Simulation summary

Ta5Ni4P4 (I4/m); DFT (r2SCAN); unscreened plasma energy of free electrons: 2.54 eV; least unscreened plasma energy over polarisations: 2.45 eV; lowest plasmon: 22.62 eV; sunlight absorbed by an opaque piece: 45 %; daylight through a 10 nm film: 22 %; width of hyperbolic range: 0.00 eV
LaYIn$_{4}$ (F$\bar{4}$3m); DFT (r2SCAN); unscreened plasma energy of free electrons: 3.35 eV; lowest plasmon: 11.94 eV; plasmonic quality −ε1/ε2 at 633 nm: 0.07; sunlight absorbed by an opaque piece: 39 %; daylight through a 10 nm film: 19 %; mean interband ε2 from 800 to 2500 nm: 41
Ag4Zn5Ga (P4/mmm); DFT (r2SCAN); unscreened plasma energy of free electrons: 8.42 eV; least unscreened plasma energy over polarisations: 8.05 eV; lowest plasmon: 10.45 eV; plasmonic quality −ε1/ε2 at 633 nm: 1.9; sunlight absorbed by an opaque piece: 15 %; daylight through a 10 nm film: 20 %
Ce6Mg23As (Fm-3m); DFT (r2SCAN); unscreened plasma energy of free electrons: 1.98 eV; lowest plasmon: 10.99 eV; plasmonic quality −ε1/ε2 at 633 nm: 0.43; sunlight absorbed by an opaque piece: 34 %; daylight through a 10 nm film: 26 %; mean interband ε2 from 800 to 2500 nm: 54
NaCl-type PuBi; r2SCAN+rVV10; unscreened plasma energy of free electrons: 1.43 eV; lowest plasmon: 10.59 eV; sunlight absorbed by an opaque piece: 59 %; daylight through a 10 nm film: 41 %; mean interband ε2 from 800 to 2500 nm: 16
Hf$_{4}$PSe$_{5}$ (C2/m); DFT (r2SCAN); unscreened plasma energy of free electrons: 2.78 eV; least unscreened plasma energy over polarisations: 1.53 eV; lowest plasmon: 1.12 eV; width of clear window above plasmon: 0.00 eV; sunlight absorbed by an opaque piece: 57 %; daylight through a 10 nm film: 30 %
Hf4SnAsN2 (P-6m2); DFT (r2SCAN); unscreened plasma energy of free electrons: 4.67 eV; least unscreened plasma energy over polarisations: 2.90 eV; lowest plasmon: 16.96 eV; sunlight absorbed by an opaque piece: 41 %; daylight through a 10 nm film: 22 %; width of hyperbolic range: 0.00 eV
PdSi$_{2}$P$_{3}$ (Imm2); DFT (r2SCAN); unscreened plasma energy of free electrons: 2.13 eV; least unscreened plasma energy over polarisations: 0.66 eV; lowest plasmon: 0.79 eV; interband onset: 0.87 eV; width of clear window above plasmon: 0.08 eV; sunlight absorbed by an opaque piece: 58 %
Zr$_{2}$PdAl$_{3}$ (R$\bar{3}$m); DFT (r2SCAN); unscreened plasma energy of free electrons: 3.80 eV; least unscreened plasma energy over polarisations: 3.75 eV; lowest plasmon: 16.59 eV; plasmonic quality −ε1/ε2 at 633 nm: 0.09; sunlight absorbed by an opaque piece: 43 %; daylight through a 10 nm film: 27 %
W2Mo9 (C2/m); DFT (r2SCAN); unscreened plasma energy of free electrons: 7.85 eV; least unscreened plasma energy over polarisations: 7.70 eV; lowest plasmon: 11.02 eV; sunlight absorbed by an opaque piece: 34 %; daylight through a 10 nm film: 14 %; width of hyperbolic range: 0.00 eV
Hf$_{4}$CuInN$_{2}$ (P$\bar{6}$m2); DFT (r2SCAN); unscreened plasma energy of free electrons: 3.45 eV; least unscreened plasma energy over polarisations: 2.17 eV; lowest plasmon: 15.06 eV; plasmonic quality −ε1/ε2 at 633 nm: 0.12; sunlight absorbed by an opaque piece: 44 %; daylight through a 10 nm film: 29 %
Nb$_{3}$WIr$_{4}$ (Pmmm); DFT (r2SCAN); unscreened plasma energy of free electrons: 6.70 eV; least unscreened plasma energy over polarisations: 6.17 eV; lowest plasmon: 13.43 eV; sunlight absorbed by an opaque piece: 37 %; daylight through a 10 nm film: 14 %; width of hyperbolic range: 0.00 eV
Na4Pb (I4/m); DFT (r2SCAN); unscreened plasma energy of free electrons: 2.37 eV; least unscreened plasma energy over polarisations: 2.19 eV; lowest plasmon: 7.96 eV; plasmonic quality −ε1/ε2 at 633 nm: 0.24; sunlight absorbed by an opaque piece: 46 %; daylight through a 10 nm film: 32 %
Sr$_{3}$Ni$_{2}$As$_{4}$ (C2/m); DFT (r2SCAN); unscreened plasma energy of free electrons: 2.00 eV; least unscreened plasma energy over polarisations: 1.21 eV; lowest plasmon: 13.91 eV; sunlight absorbed by an opaque piece: 57 %; daylight through a 10 nm film: 34 %; width of hyperbolic range: 0.00 eV
BaRhIn5 (P4/mmm); DFT (r2SCAN); unscreened plasma energy of free electrons: 4.69 eV; least unscreened plasma energy over polarisations: 4.18 eV; lowest plasmon: 11.27 eV; plasmonic quality −ε1/ε2 at 633 nm: 0.62; sunlight absorbed by an opaque piece: 34 %; daylight through a 10 nm film: 26 %
Nb$_{4}$Ga$_{2}$N (Pbam); DFT (r2SCAN); unscreened plasma energy of free electrons: 2.94 eV; least unscreened plasma energy over polarisations: 1.92 eV; lowest plasmon: 18.52 eV; sunlight absorbed by an opaque piece: 45 %; daylight through a 10 nm film: 18 %; width of hyperbolic range: 0.00 eV